First-principles data

Within r2SCAN, SrSbTeO6 (P-31c) is found to have a volume of 15.1 Å³/atom. Within r2SCAN, Ni₈Si₂B (C2/m) is found to have a volume of 10.2 Å³/atom.